First-principles data

Calculations on HfTi3C2 in P-3m1 with r²SCAN+SOC yield a DOS near E_F (about ±0.4 eV) of 0.755 states/eV per atom.
With rMS-RPBEl, we obtain for CaLa2CrO6 in R-3 (remark: doubtful: the run may have ended in a false, metastable or unconverged electronic or spin state) a DOS near E_F (about ±0.4 eV) of 0.348 states/eV per atom.
With r²SCAN+SOC, we obtain for Ta3B2 in P4/mbm a DOS near E_F (about ±0.4 eV) of 0.272 states/eV per atom.
Calculations on a Ga-on-Cu substitution (site 2 of 3) in η2-CuAl (6.67% Ga) with DFT-r2SCAN yield a DOS near E_F (about ±0.4 eV) of 0.212 states/eV per atom.
Calculations on cubic Mn₂IrAl intermetallic in F4̄3m with r²SCAN+rVV10 yield a DOS near E_F (about ±0.4 eV) of 0.330 states/eV per atom and a max. atomic spin moment m_s of 4.002 μB.
Calculations on a neutral vacancy on the Si sublattice in hexagonal YAuSi (yttrium gold silicide) in P6₃mc (24-atom cell) with DFT-r2SCAN yield a DOS near E_F (about ±0.4 eV) of 0.423 states/eV per atom.
With BEEF-vdW, we obtain for a neutral vacancy on the La sublattice in orthorhombic LaCo₂Zn₅ intermetallic in Immm (32-atom cell) a DOS near E_F (about ±0.4 eV) of 0.674 states/eV per atom.
Calculations on trigonal Sc₉Al₃N₂ (scandium aluminum nitride) in P3̄m1 with DFT (LDA) yield a DOS near E_F (about ±0.4 eV) of 0.773 states/eV per atom.
With rev-vdW-DF2, we obtain for a neutral vacancy on the Sr sublattice (site 3 of 4) in orthorhombic Sr₆IrRh intermetallic in Amm2 (24-atom cell) a DOS near E_F (about ±0.4 eV) of 0.601 states/eV per atom.
With optB88-vdW, we obtain for rhombohedral Sc₂Zr₃Zn₂ intermetallic in R3m (remark: doubtful: the average over energy may be far from the value at the Fermi level itself, and can even change the other way) a DOS near E_F (about ±0.4 eV) of 0.794 states/eV per atom.
With DFT-HSE06, we obtain for a Zn-on-Mo substitution in hexagonal MoP (1 in 27) a DOS near E_F (about ±0.4 eV) of 0.305 states/eV per atom.
With rev-vdW-DF2, we obtain for monoclinic Mg₄Au₆InHg intermetallic in P2/m a DOS near E_F (about ±0.4 eV) of 0.260 states/eV per atom.
Calculations on monoclinic AuAg₇Ge₂Sb in Cm with DFT-PBEsol yield a DOS near E_F (about ±0.4 eV) of 0.324 states/eV per atom, a Voigt–Reuss–Hill shear modulus of 19.20 GPa, a VRH-averaged elastic modulus E of 54.33 GPa, a largest normal-mode wavenumber at the simulation cell's Brillouin-zone center of 146.1 1/cm, an isotropic Poisson ratio (VRH) of 0.415 and a polycrystalline P-wave velocity of 3.547 km/s.
Calculations on a Na-on-Sc substitution in trigonal Sc₂C (scandium carbide) in P3̄m1 (1 in 18) with DFT-HSE06 yield a DOS near E_F (about ±0.4 eV) of 0.482 states/eV per atom.
With HISS, we obtain for Cl substituting for Se in Sc5CSe4 in I4/m (1 in 12) a DOS near E_F (about ±0.4 eV) of 0.374 states/eV per atom.
Calculations on Fe substituting for Rh in CaRh4P3 in P4/mmm (1 in 16) with DFT-HSE06 yield a DOS near E_F (about ±0.4 eV) of 0.235 states/eV per atom.
Calculations on a Pb-on-Ge substitution in hexagonal Ti₅Ge₃ (titanium germanide) in P6₃/mcm (1 in 12) with r²SCAN+rVV10 yield a DOS near E_F (about ±0.4 eV) of 0.688 states/eV per atom.
Calculations on tetragonal In₆AsSb₅ in P4mm with r²SCAN+rVV10 (remark: doubtful) yield a DOS near E_F (about ±0.4 eV) of 0.277 states/eV per atom.
With DFT-r2SCAN, we obtain for Sc3Pt2Ag3 in P31m a DOS near E_F (about ±0.4 eV) of 0.566 states/eV per atom.
Calculations on Np2NSb in R-3m with DFT-PBEsol yield a DOS near E_F (about ±0.4 eV) of 2.411 states/eV per atom, a spin polarization near the Fermi level of 72.04 % and a max. atomic spin moment m_s of 2.881 μB.
Calculations on monoclinic TiHfNb₄Ta₄C₁₀ in P2/m with DFT-r2SCAN yield a DOS near E_F (about ±0.4 eV) of 0.290 states/eV per atom and a ΔE_mix vs. R3̄m Ta₂Nb₂TiC₅ and R3̄m Ta₂Nb₂HfC₅ of 3.095 meV atom⁻¹.
With N12, we obtain for a Sc-on-W substitution in trigonal W₂C (tungsten carbide) in P3̄1m (1 in 18) a DOS near E_F (about ±0.4 eV) of 0.503 states/eV per atom.
Calculations on a neutral Ni-on-Pd antisite in WPdNi4 in F-43m (24-atom cell) with DFT-PBEsol yield a DOS near E_F (about ±0.4 eV) of 0.853 states/eV per atom.
Calculations on hexagonal MgLaAg intermetallic in P6̄2m with LAK yield a DOS near E_F (about ±0.4 eV) of 0.902 states/eV per atom.